orthorhombic Ba1 Mg3 O4 [Pmn2_1] by r2SCAN -> volume per atom 12.6 Å3/atom
Y2V2O7 [Fd-3m] by r²SCAN+U -> K0 211 GPa
triclinic Ag1 Mn1 O8 Se2 [P-1] by HSE06 -> magnetic moment 0.00 μB per atom
trigonal As2 Ca1 O6 [P-31m] by r2SCAN -> shear modulus G 73 GPa, Young's modulus (Y) 185 GPa
tetragonal Mg2 O3 V1 [I4/mmm] by r²SCAN+U -> shear modulus G 125 GPa, Young's modulus (Y) 303 GPa
cubic Hg1 O12 W4 [Im-3m] by r2SCAN -> volume per atom 13.3 Å3/atom
tetragonal Pd3 Si1 [I4/mcm] by the RPA on formation and cohesion (on r²SCAN's orbitals) -> atomisation energy per atom within the random phase approximation (RPA) 4.31 eV/atom, RPA-calculated E_form -0.51 eV/atom; vs observed: Pd3 Si1 (Pnma): formation enthalpy = -253 kJ/mol (298 K)
hexagonal Ga1 Ir4 Mn1 [P-6m2] by r2SCAN -> E_f -0.18 eV/atom
AgInSn2As4 [I-4], (001) surface by r²SCAN+rVV10 -> surface energy 0.74 J/m²
orthorhombic Cr1 Ga1 [Pnma] by r2SCAN -> maximum on-site magnetic moment 3.19 μ_B, saturation magnetization 0.00 T, magnitude of the spin polarisation of the Fermi-level density of states 0.00 %
MgMo3O6 [Cm] by r2SCAN -> magnetic moment 0.00 μB per atom
tetragonal Mg1 Mn1 Ta2 [P4/nmm] by r2SCAN (remark: the magnetic order is undecided) -> maximum on-site magnetic moment 3.31 μ_B, saturation magnetization 0.00 T, magnitude of the spin polarisation of the Fermi-level density of states 0.00 %, E(lowest non-FM order) − E(FM) -1 meV per magnetic atom